Simulation summary

With DFT-r2SCAN, we obtain for Li3Mg4Ni [P4/mmm] a formation energy from the elements of -0.05 eV atom⁻¹.
Calculations on rubidium magnesium phosphate (RbMgPO4) [Pna2_1] with DFT-r2SCAN yield an average volume per atom of 15.9 Å^3/atom.
Calculations on the (100) facet of Bi4O4Se3 [Amm2] with r2SCAN+rVV10 (remark: perhaps lowered by a distortion) yield a specific surface energy of 0.66 J m⁻².
Calculations on hexagonal Y2O2S [P-3m1] (temperature: 300) with Boltzmann equation in r2SCAN yield an average lattice thermal conductivity at 300 K from the Boltzmann transport equation with r2SCAN of 15.85 W/(m K), a lowest directional κL at 300 K (r2SCAN, phonon BTE) of 12.55 W/(m K), a ratio of κL in the most conductive direction to that in the least conductive at 300 K (Boltzmann transport, r²SCAN) of 1.40 and a r2SCAN average phonon linewidth-to-frequency ratio at 300 K of 1.1 %.
With DFT-r2SCAN, we obtain for MnCo2Ga4 [R-3m] a plasma frequency anisotropy ωp,mid/ωp,max along the principal axes of 1, a flat-surface solar absorptance of 46 %, a T_vis (daylight, 200 nm thick film) of 0.00 %, a localized surface plasmon resonance quality factor −ε1/ε2 at 555 nm of 0.00, a reflectance (555 nm) of 45 % and a difference in reflectivity between polarization directions at a wavelength of 555 nm of 13 points.
Calculations on Bi3FeO7 [P21] with r2SCAN+U yield a calculated density of 8.61 g/cm^3 and a formation energy ΔEcp relative to the most competing phases of 63 meV/atom.
With optB86b-vdW, we obtain for CdSbP [P3m1] a calculated density of 6.32 g/cm^3, a formation energy ΔEcp relative to the most competing phases of 157 meV/atom and a density of states at the Fermi energy of 0.36 per eV per atom.
With DFT-r2SCAN, we obtain for Cd2OS [Pna2_1] (temperature: 300) a r2SCAN Boltzmann-transport lattice thermal conductivity κl along the best-conducting direction at 300 K of 4.29 W/(m K), an average lattice thermal conductivity κL at 300 K without isotope scattering (Boltzmann transport equation, r2SCAN) of 3.91 W/(m K), a four-phonon scattering fraction for heat-carrying modes at 300 K from the Boltzmann transport equation with r2SCAN of 19.1 %, a r2SCAN BTE mean free path Λ50 at 50% thermal conductivity accumulation at 300 K of 32.8 nm, a lattice thermal conductivity along the a axis at 300 K from the Boltzmann transport equation with r2SCAN of 3.62 W/(m K) and a κ_lat,b (300 K, BTE, r2SCAN) of 3.60 W/(m K).
With r2SCAN+rVV10, we obtain for BaCa2MgSi2O8 [P-3] a bulk modulus B of 119 GPa.
Calculations on Ce2OS2 [P2_1/c] with DFT-HSE06 yield a calculated bandgap of 2.72 eV.
Calculations on Bi3TeSe6 [P21/m] with Meep, on r2SCAN+rVV10 yield an extinction ratio of the wire grid at 193 nm of 9.0 dB and a TM transmittance of the wire-grid polarizer at 193 nm of 23 %.
Calculations on CsLuCdTe3 [Cmcm] with DFT-r2SCAN yield a lattice thermal conductivity along the a axis at 300 K from the Boltzmann transport equation with r2SCAN of 1.34 W/(m K), a κ_lat,b (300 K, BTE, r2SCAN) of 0.33 W/(m K), a κph ∥ c (300 K, BTE, r2SCAN) of 0.84 W/(m K), a r2SCAN BTE mean free path Λ50 at 50% thermal conductivity accumulation at 300 K of 11.6 nm, an average lattice thermal conductivity κL at 300 K without isotope scattering (Boltzmann transport equation, r2SCAN) of 0.84 W/(m K) and a four-phonon scattering fraction for heat-carrying modes at 300 K from the Boltzmann transport equation with r2SCAN of 16.4 %.
Calculations on ThCr2Si2-type SmCo2P2 with DFT-r2SCAN yield an average volume per atom of 14.3 Å^3/atom.
Calculations on K2PtS2 [Immm] (temperature: 600, bands: hse06, carriers: electrons, doping: 19) with strained cells' levels (r2SCAN, without spin-orbit coupling) yield a conduction-band deformation potential of 1.4 eV.
With DFT-HSE06, we obtain for TlCoF5 [C2/c] a calculated bandgap of 1.74 eV.
With r2SCAN+U, we obtain for Ca3YMn3O3(BO3)4 [Pm] a total magnetic moment per atom of 0.46 μB per atom.
Calculations on the (201) facet of SrPtSi [P2_13] with DFT-r2SCAN yield an electron work function of 3.45 eV.
With DFT-HSE06, we obtain for CaTi2SnO6 [Pmc2_1] a calculated bandgap of 2.61 eV.
Calculations on Sr3Ag2O6 [I4/mmm] with DFT-HSE06 yield a formation energy from the elements of -1.37 eV atom⁻¹.
Calculations on the (11-1) surface of H-LaBO3 [P21/m] with r2SCAN+rVV10 yield a specific surface energy of 0.80 J m⁻².
With DFT-HSE06, we obtain for Sr3Ga2P4 [C2/c] a calculated direct gap Eg^dir of 1.85 eV.
With DFT-r2SCAN, we obtain for Ti3N2 [R-3c] a r2SCAN resistivity of a square wire of width 8 nm at 300 K, including any spin-orbit correction of 49.0 μΩ·cm, a Drude relaxation time at 300 K (r2SCAN, with any spin-orbit correction) of 12.7 fs, a r2SCAN Ziman electron-phonon resistivity at 77 K, SOC-corrected where applicable of 2.91 μΩ·cm, a bare plasma frequency from the r2SCAN functional, after any correction for spin-orbit effects of 2.93 eV, a temperature coefficient of the phonon-limited resistivity at 300 K (r2SCAN, with any spin-orbit correction) of 0.442 % per K and a ratio of the largest to the smallest principal resistivity of 1.47.
With DFT-r2SCAN, we obtain for MgCd2ZnO4 [Imma] a formation energy from the elements of -1.70 eV atom⁻¹.
Calculations on the (31-2) surface of Mg5Pd2Ga5 [C2/m] with DFT-r2SCAN yield an electron work function of 3.85 eV.